## GeAs$_2$S$_2$Te$_2$ (R3m, rhombohedral)
rVV10 results
formation enthalpy: -0.1 eV atom⁻¹

## Sc$_2$RuCo (Fm$\bar{3}$m, cubic)
PBEsol results
formation enthalpy: -0.4 eV atom⁻¹

## SrMgSi (P4$_2$/mmc, tetragonal)
LDA results
formation enthalpy: -0.1 eV atom⁻¹

## Pb3ZnS4 (Amm2)
PBEsol results
formation enthalpy: -0.5 eV atom⁻¹

## LiF$_3$ (R$\bar{3}$m, rhombohedral)
HSE06 results
formation enthalpy: -1.1 eV atom⁻¹

## K$_2$HgBr$_3$Cl (Cm, monoclinic)
PBEsol results
formation enthalpy: -1.3 eV atom⁻¹

## LaLu3S4F4 (Imm2)
LDA results
remark: doubtful: it includes the strain energy of another functional's geometry
formation enthalpy: -3.1 eV atom⁻¹

## Mn$_5$Fe$_3$ (R32, rhombohedral)
optB88-vdW results
remark: doubtful: it includes the strain energy of another functional's geometry
formation enthalpy: 0.3 eV atom⁻¹

## chalcopyrite-type ZnSiP$_2$
PBEsol results
formation enthalpy: -0.3 eV atom⁻¹
experimental value: formation enthalpy = -123.9 kJ/mol

## YSc$_2$In$_2$N$_5$ (Cm, monoclinic)
r2SCAN+D3(BJ) results
remark: doubtful: it includes the strain energy of another functional's geometry
formation enthalpy: -1.3 eV atom⁻¹

## Ni$_2$CuIn (Pmmm, orthorhombic)
HSE06 results
remark: doubtful: it includes the strain energy of another functional's geometry
formation enthalpy: 0.0 eV atom⁻¹

## MoCu$_3$ (Fm$\bar{3}$m, cubic)
HSE06 results
formation enthalpy: 0.5 eV atom⁻¹